Task: estimate the DFT (PBEsol) result for HfZr3Nb4N8 [P-6m2].
Answer: V/N 11.0 Å³ per atom

Task: estimate the DFT (PBEsol) result for CdZnGa4O8 [F-43m].
Answer: a 8.503 Å

Q: What does DFT (PBE) give for a (100) slab of t-hafnium oxide (film 5.4 angstroms in thickness)?
A: The E_surf is 1.70 J/m2.

Q: What does LAK give for the (11-20) surface of HgZnSeTe [P3m1] (8.6 Å film) (remark: doubtful: it includes the strain energy of another functional's geometry)?
A: The E_surf is 0.20 J/m2.

Q: What does r2SCAN meta-GGA give for monoclinic GaB₃N₃As [Cm, no. 8]?
A: The hole effective mass (harmonic mean over directions) is 0.365 m₀.

Q: What does r2SCAN meta-GGA give for gallium at the iridium position in cubic IrO₂ (iridium oxide) [Pa3̄, no. 205] (1-in-8 replacement)?
A: The N(E) within ~0.4 eV of EF is 0.573 states/eV per atom.

Task: estimate the DFT (PBEsol) result for orthorhombic AlB₃N₄ [Amm2, no. 38].
Answer: a 2.685 Å, b-axis length 5.414 Å, unit-cell parameter c 7.725 Å, mass density 3.414 g/cm³, mean distance to the closest neighbouring atom 1.600 Å and average distance between B and its 4 nearest neighbours 1.622 Å

Task: estimate the rev-vdW-DF2 result for a (101̄0) slab of trigonal molybdenum chromium carbide MoCrC₂ [P3̄m1, no. 164] (film 7.3 angstroms in thickness) (remark: doubtful).
Answer: electron work function 4.88 eV